Crystal	System	Theory	Remark	Initial-state O 1s binding-energy shift (relative to its element's mean in the defect-free film) [eV]	Initial-state O 1s binding-energy shift (relative to the same atom without the defect) [eV]
amorphous InGaZnO4	O atom (bonded to 2 Ga and 1 Zn; 3.81 Å from the defect) at interstitial H (charge -1; as a hydroxyl; nearest metals Ga at 2.4 Å, Ga at 2.6 Å, Zn at 2.9 Å, In at 2.9 Å and Zn at 3.0 Å)	DFT (r2SCAN)	not checked against measurements; a learned potential made the glass; it may ionize in a larger cell; metals trap two of the electrons, and in HSE06 such forms are almost never as stable as charge +1; includes a lasting rearrangement of the glass; without the cell's charged background, about 0.2 eV higher per unit of positive charge; with the core hole its sign may differ	-0.30	0.01